Computed values

Crystal, Space group, Case, Theory, Result
langbeinite-type Cs2Ni2Mo3O12, -, temperature: 300, Boltzmann equation in r²SCAN+U, mean relative phonon linewidth at 300 K (r2SCAN+U) 5.1 %; relative coherence contribution to the lattice thermal conductivity at 300 K (r2SCAN+U) 58 %
Na2CuO2 (sodium copper oxide), "Immm, no. 71", temperature: 300, Boltzmann equation in r²SCAN+U, "mean relative phonon linewidth at 300 K (r2SCAN+U) 2.4 %; proportion of κ_lat due to intermode phonon tunnelling at 300 K (Boltzmann transport, r²SCAN+U) 1.70 %"
Lu2Bi2Ti3O12 (lutetium bismuth titanium oxide), "P2_1/c, no. 14", temperature: 300, Boltzmann equation in r²SCAN+U, "mean relative phonon linewidth at 300 K (r2SCAN+U) 3.6 %; proportion of κ_lat due to intermode phonon tunnelling at 300 K (Boltzmann transport, r²SCAN+U) 30.33 %"